Computed values

1. SrMgGa4 (space group P-6m2), (11-20) surface plane, 11.0 Å film: PBEsol work function 3.7 eV
2. Co2Pt, (001) film, about 11 Å thick, with Ni for the outermost Co: r2SCAN work function 5.0 eV
3. SrFe2ZrO6 (space group Pmn21), (110) surface, 8.8 Å film: PBEsol (remark: not the ground state) work function 3.7 eV
4. AuAgSb (space group F-43m), (1 1 0) surface plane, 9.1 Å film: optB86b-vdW work function 4.8 eV